When Mo3SnS7Te (space group P3m1) is calculated with rVV10, the formation energy is -0.60 eV/atom.
We ran optB88-vdW on Na3Cu2AuC6 (sodium copper gold carbide) (space group C2/m) (remark: doubtful) and found that its hole mass (harmonic mean over directions) is 1.189 m_e.
Experimentally, In0.5Ga0.5As (alloy, F-43m) has a band gap of 0.72 eV (polycrystal, 300 K, direct, n = 5e16 to 2.5e18 cm-3, photoconductivity). When ordered In0.5Ga0.5As (space group Cm) is calculated with evGW@r²SCAN, the calculated band gap is 0.82 eV.
We ran DFT-LDA on the Ta-Ni compound TaNi (space group P4/mmm) and found that its elastic constant C13 is 192.7 GPa, its elastic constant C33 is 345.6 GPa, its elastic constant C44 is 119.5 GPa, its Poisson's ratio (Hill average) is 0.382, its longitudinal speed of sound in a polycrystal is 4.676 km/s and its transverse speed of sound in a polycrystal is 2.042 km/s.
We ran r2SCAN meta-GGA on K2CdSiSe4 (space group I-42m) (remark: without LO-TO splitting) and found that its highest zone-center phonon is 403 cm-1.
When Cs2MgH4 (space group I4/mmm) (+2.4% biaxial strain in the (100) plane) is calculated with HSE06 hybrid DFT, the calculated smallest direct gap is 4.164 eV.
We ran HSE06 hybrid DFT on Cu3O (copper oxide) (space group P-31m) and found that its lowest optical phonon at the zone centre (negative if imaginary) is 104.0 cm⁻¹.
We ran HSE06 hybrid DFT on Y2C3N6 (space group C2/m) (+2.4% biaxial strain in the (001) plane) and found that its calculated smallest direct gap is 3.843 eV, its energy relative to the unstrained cell is 7.361 meV/atom and its mean in-plane stress, positive in tension is 3.700 GPa.
In the lab, unstrained SnO2 (cassiterite, P42/mnm) shows a density of 7 g/cm³ (synthetic). When SnO2 (tin oxide) (space group Pbca) ((001) plane strained biaxially by +1%) is calculated with HSE06 hybrid DFT, the lattice constant a is 5.122 Å, the lattice constant b is 10.09 Å, the lattice constant c is 5.098 Å, the density is 7.603 g/cm³, the mean distance to the nearest neighbour is 2.065 Å and the shortest distance from O to its first shell of neighbours is 2.050 Å.
When ZrMoSi6 (zirconium molybdenum silicide) (space group P4/mmm) is calculated with MACE-MPA-0 (machine-learned potential), the formation energy is 0.00 eV/atom.
When MoTi3Si4 (space group Pmm2) is calculated with DFT (PBEsol) (remark: without LO-TO splitting), the highest zone-center phonon is 434 cm-1.
We ran SCAN on the Fe-Pt-Ni compound FePtNi (space group I4mm) ((110) plane strained biaxially by +1.6%) and found that its magnetic moment is 1.39 μB/atom.
We ran TM on TiNiCuSi2 (titanium nickel copper silicide) (space group I-4m2) and found that its volume is 12.9 Å³/atom.
We ran mBEEF on TiSnS4 (titanium tin sulfide) (space group I-4) and found that its formation energy is -0.79 eV/atom.
We ran r2SCAN meta-GGA on LiHClBr (space group Cm) and found that its static dielectric constant is 4.4.
We ran r²SCAN-L on ordered In0.5Al0.5N (space group R-3m) (at a pressure of 7.5 GPa) and found that its volume is 10.1 Å³/atom.